We ran hybrid DFT (HSE06) on TiAsCl (P3m1, trigonal) (+1% equibiaxial strain in (0001)) and found that its calculated band gap is 1.4 eV.

We ran GW (G0W0 from PBEsol) on Cu2O (Pn-3m, cubic) and found that its calculated band gap is 1.3 eV. As measured, it has a band gap of 2.02 eV.

We ran revPBE+D3(BJ) on InAlSe3 (Cm) and found that its calculated band gap is 0.7 eV.

When Cu2InSb (Pmma, orthorhombic) (same cell size and shape as Ni2InSb) is calculated with DFT-PBE, the calculated band gap is 0.0 eV.

We ran AM05 on Hf2Ta3C5 (C2/m, monoclinic) (under uniaxial strain of -3% in the [010] direction) and found that its calculated band gap is 0.0 eV.

When Cs2Ca2Cl3Br3 (Pmm2) is calculated with HSE06@PBE, the calculated band gap is 5.8 eV.

When SnGeTi2O8 (Pmmm, orthorhombic) is calculated with MS2, the calculated band gap is 1.8 eV.

We ran GW (G0W0 from PBE) on ordered BeSe0.75S0.25 (P-43m, cubic) and found that its calculated band gap is 3.7 eV.